Crystal  Symmetry  Case  Functional  Result
Hf4N5Nb2  R-3m, #166  -  r²SCAN  magnetic moment 0.00 Bohr magnetons per atom
BaLaLiO6W  R3, #146  -  r²SCAN  magnetic moment 0.00 Bohr magnetons per atom
(H3O)MgF3·6H2O  Pc  -  r2SCAN+D3  E_f -1.41 eV atom⁻¹
MnNi2Zn  Fm-3m  -  r²SCAN  magnetic moment 1.25 Bohr magnetons per atom
rhenium(IV) oxide  Pbcn, #60  -  PBE  shear modulus μ 156 GPa; modulus of elasticity 393 GPa
CrKO3Zn  R3m, #160  start: r²SCAN  spin-polarised G₀W₀@r2SCAN (with PBE+U's spin-orbit coupling added)  r2SCAN+G0W0 band gap with SOC 3.70 eV; CBM spin splitting (G0W0+SOC, r²SCAN starting point) 0.11 eV; r2SCAN+G0W0+SOC separation between the conduction band edge and the lowest unoccupied d state 0.35 eV
W4FeCoB4  P4/mnc  -  r²SCAN  magnetic moment 0.00 Bohr magnetons per atom
Mn6Ni5O23Rb6  P1, #1  -  r2SCAN+U  site magnetic moment (max.) 2.63 μB; net magnetization 0.00 T; energetic preference for ferromagnetism over the lowest-lying alternative ordering -5 meV per magnetic atom